- Rh2ZnIn (P4/mmm), biaxially strained by +1% in the (110) plane: DFT-r2SCAN volume 15 Å³ per atom
- HgTlGaSnBr4 (Cm): PET-MAD-S 1.6 (machine-learned potential) volume 33 Å³ per atom
- Ta4AlC2As (P-6m2): DFT-HSE06 volume 14 Å³ per atom
- MgAg2TiSe4 (I-4): DFT-r2SCAN volume 26 Å³ per atom